We ran HSE06 on In_P point defect in unsupported 1L black phosphorus (remark: not checked against measurements) and found that its formation energy when neutral (from solid In and black P) is 0.92 eV and its E_f(q = 0) with μ_P from the pristine monolayer and other chemical potentials from the elements is 0.93 eV. We ran HSE06 on an adatom of Al on free-standing monolayer arsenene (buckled honeycomb) (remark: depends on the cell's size; not checked against measurements) and found that its neutral-state formation energy with face-centred cubic aluminum as the reference phase is 1.99 eV.